Calculated properties

At the a mean-field microkinetic model on r²SCAN+rVV10//rev-vdW-DF2 (worse than guessing on published processes) level, thermal ALD of PtSi on Si-terminated PtSi(011) (axes b < a < c) from Pt(CH3)3Cp, then Si2Cl6, then H2 (doses: 10 Pa for 2 s then 100 Pa for 10 s then 100 Pa for 10 s, with 5 s purges) (remark: this model missed its lab check; the model has no sink for the precursor's carbon, so any that stays limits growth; saturation is unsure, as dense layers rebuild the surface; no growth of PtSi, with solid SiC favoured; that may be false, as this functional puts deposition too far uphill) shows a net growth per cycle (GPC) of Pt at 100 °C of 0.00 atoms/nm² and a net growth per cycle (GPC) of Si at 100 °C of 0.00 atoms/nm².